Computed values

cubic Y-Sn compound Y4Sn3 [I-43d, cubic] by r2SCAN => solar absorptance α_s (opaque) 50 %, T_vis of a 10 nm film 32 %, average imaginary part of the interband relative permittivity (800–2500 nm) 28
orthorhombic calcium palladium phosphide (CaPdP) [Pmc21, orthorhombic] by r2SCAN => C11 129 GPa, C12 38.1 GPa, C13 41.2 GPa, C22 210 GPa, C23 77.1 GPa, C33 178 GPa
monoclinic potassium scandium hafnium sulfide (K2Sc2HfS6) [C2/m, monoclinic] by r2SCAN shifted to the HSE06 gap => E_onset (direct absorption, α = 1/μm) 3.41 eV, calculated absorption onset energy minus bandgap 0.78 eV, E_onset (direct absorption, α = 10/μm) 3.47 eV, α at 589 nm (direct transitions only) 0.00 per μm, ideal solar cell efficiency η (thickness L = 0.5 μm, direct absorption) 1.3 %
C10H10Br4Cl2N2O2U [P-1] by HSE06 => calculated electronic band gap 3.73 eV